According to PBEsol+DMFT, vanadium replacing hafnium in ZnPtHf (P$\bar{6}$2m) (doped with 16.7% vanadium) has a largest local d moment surviving at long times in the paramagnet of 2.511 μB and a max. d-shell μ$_{inst}$ of 2.946 μB.
At the PBEsol+DMFT level, mercury replacing indium in CrInO$_2$ (R$\bar{3}$m) (1 in every 7 substituted) shows a largest local d moment surviving at long times in the paramagnet of 2.908 μB and a max. d-shell μ$_{inst}$ of 3.058 μB.
According to PBEsol+DMFT, gallium replacing vanadium in 1T-vanadium(IV) sulfide (P$\bar{3}$m1) (1 in every 9 substituted) has a largest local d moment surviving at long times in the paramagnet of 0.446 μB and a max. d-shell μ$_{inst}$ of 1.849 μB.
At the PBEsol+DMFT level, a neutral selenium vacancy defect (next to 3 Mn) in MnCuSrSe$_3$ (P2$_1$/m) (24 atoms per supercell) shows a largest local d moment surviving at long times in the paramagnet of 4.380 μB and a max. d-shell μ$_{inst}$ of 4.436 μB.
According to PBEsol+DMFT, a neutral titanium vacancy defect in AlCo$_5$NbTi (P4/mmm) (32 atoms per supercell) has a largest local d moment surviving at long times in the paramagnet of 0.564 μB and a max. d-shell μ$_{inst}$ of 1.742 μB.
At the PBEsol+DMFT level, CsCl-type MnNi shows a largest local d moment surviving at long times in the paramagnet of 3.640 μB and a max. d-shell μ$_{inst}$ of 3.771 μB.
According to PBEsol+DMFT, manganese replacing tin in α-PbO2-type tin(IV) oxide (doped with 12.5% manganese) has a largest local d moment surviving at long times in the paramagnet of 3.009 μB and a max. d-shell μ$_{inst}$ of 3.202 μB.
At the PBEsol+DMFT level, the (001) surface of NiSe2 (I41/amd) (9.7 Å film) shows a largest local d moment surviving at long times in the paramagnet of 0.244 μB, a max. d-shell μ$_{inst}$ of 1.094 μB and a quasiparticle mass renormalization of 1.349.
At the PBEsol+DMFT level, germanium replacing aluminum (site 3 of 4) in Al$_4$Ni$_3$Co$_2$Ti (P4mm) (1 in every 16 substituted) shows a largest local d moment surviving at long times in the paramagnet of 0.291 μB and a max. d-shell μ$_{inst}$ of 1.637 μB.
At the PBEsol+DMFT level, AlCu$_3$Nb$_2$ (P6$_3$/mmc) shows a largest local d moment surviving at long times in the paramagnet of 0.415 μB and a max. d-shell μ$_{inst}$ of 1.805 μB.
At the PBEsol+DMFT level, a (0 1 0) slab of Ni$_2$Si (dinickel silicide) (Pmmn) (7.5 Å thick film) shows a largest local d moment surviving at long times in the paramagnet of 0.176 μB, a max. d-shell μ$_{inst}$ of 0.989 μB and a quasiparticle mass renormalization of 1.411.
At the PBEsol+DMFT level, a neutral manganese-on-copper antisite defect (4-fold site) in Cu$_2$MnO$_5$ (C2/m) (32 atoms per supercell) shows a largest local d moment surviving at long times in the paramagnet of 2.931 μB and a max. d-shell μ$_{inst}$ of 3.130 μB.
According to PBEsol+DMFT, a neutral barium vacancy defect in RuY$_3$Ba (P6$_3$/mmc) (30 atoms per supercell) has a largest local d moment surviving at long times in the paramagnet of 0.015 μB and a max. d-shell μ$_{inst}$ of 1.443 μB.
According to PBEsol+DMFT, Cd substituting for Ga in MnAu2Ga (Fm-3m) (1 in 8) has a largest local d moment surviving at long times in the paramagnet of 3.789 μB and a max. d-shell μ$_{inst}$ of 3.881 μB.
According to PBEsol+DMFT, Au substituting for Hg in HgCr2Se4 (I41/amd) (1 in 4) has a largest local d moment surviving at long times in the paramagnet of 3.267 μB and a max. d-shell μ$_{inst}$ of 3.478 μB.
At the PBEsol+DMFT level, a (1 0 0) slab of InNbTa (I4mm) (3.5 Å thick film) shows a largest local d moment surviving at long times in the paramagnet of 0.199 μB, a max. d-shell μ$_{inst}$ of 1.784 μB and a quasiparticle mass renormalization of 1.067.
According to PBEsol+DMFT, AuPd$_7$ (Fm$\bar{3}$m) has a largest local d moment surviving at long times in the paramagnet of 0.134 μB and a max. d-shell μ$_{inst}$ of 0.731 μB.
At the PBEsol+DMFT level, a (1 1 0) slab of PtCo$_4$Ir$_3$ (P4mm) (3.7 Å thick film) shows a largest local d moment surviving at long times in the paramagnet of 1.590 μB, a max. d-shell μ$_{inst}$ of 1.877 μB and a quasiparticle mass renormalization of 3.230.
According to PBEsol+DMFT, silicon replacing gallium (4-fold site) in Ga$_4$FeSr (Pmma) (1 in every 16 substituted) has a largest local d moment surviving at long times in the paramagnet of 0.777 μB and a max. d-shell μ$_{inst}$ of 1.861 μB.
At the PBEsol+DMFT level, SnNi$_2$Sb (Pmmn) shows a largest local d moment surviving at long times in the paramagnet of 0.055 μB, a max. d-shell μ$_{inst}$ of 0.965 μB and a quasiparticle mass renormalization of 1.223.
At the PBEsol+DMFT level, silver replacing zinc (next to 4 Mn and 8 Zn) in Zn$_6$AuMn (P4/mmm) (doped with 4.17% silver) shows a largest local d moment surviving at long times in the paramagnet of 2.759 μB and a max. d-shell μ$_{inst}$ of 3.014 μB.
At the PBEsol+DMFT level, the (100) surface of Cs2NbCl4I2 (I4/mmm) (7.7 Å film) shows a largest local d moment surviving at long times in the paramagnet of 0.951 μB and a max. d-shell μ$_{inst}$ of 1.636 μB.
At the PBEsol+DMFT level, CoLa$_2$MgC (P4/mmm) shows a largest local d moment surviving at long times in the paramagnet of 0.223 μB and a max. d-shell μ$_{inst}$ of 1.526 μB.
According to PBEsol+DMFT, PbNi$_3$ (Pm$\bar{3}$m) has a largest local d moment surviving at long times in the paramagnet of 0.102 μB, a max. d-shell μ$_{inst}$ of 0.984 μB and a quasiparticle mass renormalization of 1.724.